## ZnSiAsP in I212121
DFT-r2SCAN results
hydrogenic donor ionization energy E_D: 37.5 meV
donor Bohr radius: 16.0 angstrom
static relative permittivity ε_r screening a point charge: 11.9

## indium tin iodide (In2SnI8) in C2/m
r2SCAN+rVV10 results
hydrogenic donor ionization energy E_D: 135.88 meV
donor Bohr radius: 6.9 angstrom
static relative permittivity ε_r screening a point charge: 8.0

## mercury beryllium telluride (Hg2BeTe3) in Cc
r2SCAN+rVV10 results
hydrogenic donor ionization energy E_D: 3.3 meV
donor Bohr radius: 124.8 angstrom
static relative permittivity ε_r screening a point charge: 17.3

## magnesium phosphide (MgP2) in P21/c
DFT-r2SCAN results
hydrogenic donor ionization energy E_D: 87.6 meV
donor Bohr radius: 9.8 angstrom
static relative permittivity ε_r screening a point charge: 8.4

## ordered Mg0.25Zn0.75Te in Pmn21
r2SCAN+rVV10 results
hydrogenic donor ionization energy E_D: 24.4 meV
donor Bohr radius: 31.5 angstrom
static relative permittivity ε_r screening a point charge: 9.3

## KBi2CuS4 in Cmc21
DFT-r2SCAN results
hydrogenic donor ionization energy E_D: 2.5 meV
donor Bohr radius: 46.6 angstrom
static relative permittivity ε_r screening a point charge: 65.4

## ordered Hg0.75Zn0.25S in P-43m
r2SCAN+rVV10 results
hydrogenic donor ionization energy E_D: 2.0 meV
donor Bohr radius: 186.7 angstrom
static relative permittivity ε_r screening a point charge: 19.2

## strontium tin selenide (SrSn3Se4) in Pm
r2SCAN+rVV10 results
hydrogenic donor ionization energy E_D: 2.4 meV
donor Bohr radius: 87.4 angstrom
static relative permittivity ε_r screening a point charge: 34.8

## La2S3 in Pnma
r2SCAN+rVV10 results
hydrogenic donor ionization energy E_D: 23.6 meV
donor Bohr radius: 16.33 angstrom
static relative permittivity ε_r screening a point charge: 18.5

## MgZn3Se4 in I-42m
r2SCAN+rVV10 results
hydrogenic donor ionization energy E_D: 29.5 meV
donor Bohr radius: 28.4 angstrom
static relative permittivity ε_r screening a point charge: 8.6

## CaGeSe2 in Pm
r2SCAN+rVV10 results
hydrogenic donor ionization energy E_D: 8.6 meV
donor Bohr radius: 33.4 angstrom
static relative permittivity ε_r screening a point charge: 25.3

## ordered Mg0.75Hg0.25Se in P-43m
r2SCAN+rVV10 results
hydrogenic donor ionization energy E_D: 30.6 meV
donor Bohr radius: 25.8 angstrom
static relative permittivity ε_r screening a point charge: 9.2